{"compound": "GeH4 over Mo(110) half covered by a (2×1) O adlayer in threefold hollows", "system": "coverage 0.89 per nm², intact", "method": "rev-vdW-DF2", "remark": "at best metastable, as a reacted form is lower in r2SCAN+rVV10", "shortest bond from adsorbate H to surface Mo [Å]": 1.99}
{"compound": "H atom adsorbed on the Si-terminated Mo5Si3(110) surface", "method": "rev-vdW-DF2", "shortest bond from adsorbate H to surface Mo [Å]": 1.88}
{"compound": "adsorbed atomic H on Si-terminated, (112)-oriented tetragonal MoSi2 predosed with Cl to a coverage of 8.1 × 10¹⁴ atoms/cm²", "system": "1.24 nm² cell", "method": "rev-vdW-DF2", "remark": "the surface itself rearranges; the layer has a lower arrangement that the search missed; may include a further rebuilding of the surface", "shortest bond from adsorbate H to surface Mo [Å]": 1.76, "shortest bond from adsorbate H to surface Si [Å]": 1.81}